substitution of C₆H₄N₃⁻ for H₂O in aqueous [Fe(H₂O)₆]³⁺ to form [Fe(C₆H₅N₃)(OH)(H₂O)₄]²⁺, ligand, in any protonation state: benzotriazole by r2SCAN-D4/SMD//B3LYP-D4 with no outer waters (remark: the same calculation in ωB97M-V/SMD missed its lab check; the method's mean absolute error on like measurements is 8.8 log units) => log10 of the binding constant at 25 °C 21.5
dissociative electron attachment to gas-phase HfOI yielding HfO⁻ + I by CCSD(T)//ωB97X-D3(BJ) (remark: not checked against measurements; includes a large, rough spin-orbit shift) => thermochemical threshold energy at 0 K 2.03 eV
Ta(110) with 3.3 Br per nm² on its terrace, etch step *TaBr3 + *Br → TaBr4(g) (the Ta is an adatom, and takes Br from the terrace), 1.23 nm² cell by r2SCAN+rVV10 (remark: not checked against measurements; the open-shell product is less sure) => reaction energy (to the separated products) 5.75 eV, desorption energy of the gaseous product (from its lowest adsorbed form found) 5.45 eV
reactant complex of the gas-phase reaction Hf(N(CH3)2)3Cp + C6H5OH → Hf(OC6H5)(N(CH3)2)2Cp + HN(CH3)2, singlet; second reactant: a molecular model of a phenolic hydroxyl; surface modeled: an oxidised carbon mask, or a resist by ωB97X-D3(BJ) => entropy at 298 K and 1 bar relative to the separated reactants -197.2 J/(mol K), total Hirshfeld charge on the first reactant's atoms 0.06 e
D022 HfGa3 (I4/mmm), averaged over orientations, single crystal with fully diffuse surfaces by PBEsol + a Boltzmann size-effect model (remark: not checked against measurements; its bulk resistivity comes from a calculation that missed its lab check) => square-wire resistivity at 295 K (5 nm wide) 40.0 μΩ cm, square-wire resistivity at 295 K (10 nm wide) 25.5 μΩ cm, square-wire resistivity at 295 K (20 nm wide) 18.1 μΩ cm, square-wire resistivity at 295 K (50 nm wide) 13.8 μΩ cm
amorphous HfO₂ with 6.7 OH per 100 Å² of surface, (cyclopentadienyl)tris(dimethylamido)hafnium adsorbed on a full inhibitor layer of benzenethiol (bound by PhSH + OH* → C6H5S* + H2O; 4.2 per nm²), supercell area of 1.19 nm² by optB88-vdW//r2SCAN+rVV10 (remark: not checked against measurements; one patch of a glass that a learned potential made) => molecular adsorption energy (negative if bound) -1.06 eV
SiOCH, modeled as methylated amorphous SiO₂ with 2.8 Si-CH₃ and 1.4 OH per nm², reaction [C8H17O3P]H* + RuO4 → [C8H17O3P]ORuO2(OH)* at a full inhibitor layer of octylphosphonic acid (bound by OctPO3H2 + OH* → PC8H18O3* + H2O; 0.7 per nm²), 10 Pa gas pressure, 1.45 nm² cell by transition-state theory on r2SCAN+rVV10 (remark: not checked against measurements; one patch of a glass that a learned potential made; the slab may have a lower form; with estimated vibrations) => Arrhenius activation energy of the reaction from the adsorbed state (250 °C) 0.96 eV, log10 of the prefactor of the reaction from the adsorbed state in s⁻¹ (250 °C) 12.3, log10 of the rate constant of the reaction from the adsorbed state in s⁻¹ (250 °C) 3.0, log10 of the reverse rate constant in s⁻¹ (250 °C) -5.0, log10 of the reaction probability per collision (250 °C) -8.5
AlH₂ adsorbed on the Al/Ni termination of NiAl(110) by optB88-vdW//rev-vdW-DF2 (remark: the same calculation in rev-vdW-DF2 missed its lab check) => formation energy (against Al(s) and H2(g)) -0.67 eV
the aqueous equilibrium [Au(NH3)(H2O)3]³⁺ + NH3 ⇌ [Au(NH3)2(H2O)2]³⁺ + H2O by PBE0-D3(BJ)/SMD//B3LYP-D4 with 12 explicit outer waters (remark: the same calculation in ωB97M-V/SMD missed its lab check; the method's mean absolute error on like measurements is 2.2 log units; a structure keeps a stray imaginary mode) => log10 of the binding constant at 25 °C 11.7
gas-phase EI fragmentation CH₂FCHF₂ + e⁻ → [CH₂FCHF]⁺ + F + 2e⁻, parent molecule: 1,1,2-trifluoroethane by B2GP-PLYP-D3(BJ)//ωB97X-D3(BJ) (remark: this method's mean absolute error is over its lab check's limit) => thermochemical threshold energy at 0 K 13.47 eV
aqueous-phase [Ca(NO₃)(H₂O)₆]+, dodecahedral, singlet, ligand bound by 2 O; ligand, in any protonation state: nitrate by B3LYP-D4/C-PCM with 12 explicit outer waters => mean bond length from Ca to the ligand's O 2.569 Å, mean bond length from Ca to water 2.464 Å, number of hydrogen bonds donated to the outer waters 11, number of hydrogen bonds accepted from the outer waters 4
(2×2)-O_hcp/Ru(0001) at θ_O = 0.25, surface Ru atom (bonded to 9 Ru, and to I of the adsorbate; 1.2 Å below the adsorbate-free surface's top heavy atom; one of 5 alike) beside reacted SiI4 (split into ISi (on O and Ru) and 3 × I (on Ru)), surface concentration Γ = 0.99 nm⁻² by RPBE ΔSCF on r2SCAN+rVV10 geometries (remark: its lab check passed, but had no case like this; other products may be lower) => core-level Ru 3d5/2 binding energy (from the Fermi level, calibrated to one measured line) 279.62 eV, core-level Ru 3d5/2 binding-energy shift (relative to the substrate's own line) -0.37 eV
isolated neutral Ca–Sb atom pair, lowest state found, head-on (180° c.m. scattering), c.m. energies by scalar-relativistic MP2 (remark: not checked against measurements) => distance of closest approach (at 1000 eV) 0.606 Å, distance of closest approach (at 3000 eV) 0.4129 Å
Ge(110), with one H on each top Ge atom, etch step (*Ge)(*GeH)2GeH + HCl(g) → (*Ge)(*GeH)GeHCl + *GeH2 (HCl breaking the Ge-Ge chain bond), 1.36 nm² cell by r2SCAN+rVV10 => length of the new Ge-Cl bond in the product 2.20 Å, length of the new Ge-H bond in the product 1.52 Å
gas-phase reaction Al(CH3CH(CH2)CH3)2F → Al(CH3CH(CH2)CH3)F + CH3CH(CH2)CH3 by a collision-limit estimate on r2SCAN-D4//PBE0-D3(BJ) with Lindemann falloff (remark: not checked against measurements) => log10 of an upper bound on the rate constant in s⁻¹ (300 °C, in 100 Pa of N2) -7.0
SrTl (Pm-3m), r2SCAN structure by PBEsol + Boltzmann transport with a constant mean free path (remark: not checked against measurements) => transverse orbital magnetoresistance Δρ/ρ (averaged over three axes, with field times mean free path at 100 T nm) 1.3 %, transverse orbital magnetoresistance Δρ/ρ (averaged over three axes, with field times mean free path at 1000 T nm) 29 %, longitudinal orbital magnetoresistance Δρ/ρ (averaged over three axes, with field times mean free path at 100 T nm) 0.46 %, longitudinal orbital magnetoresistance Δρ/ρ (averaged over three axes, with field times mean free path at 1000 T nm) 5.7 %